Simulation summary

Compound	Symmetry	Method	Remark	ZnSbI–ZnPI mixing energy (Cmcm endmembers as reference) [meV per atom]
Zn2SbPI2	Pm	HSE06+D3(BJ)	doubtful: it includes the strain energy of another functional's geometry	8.243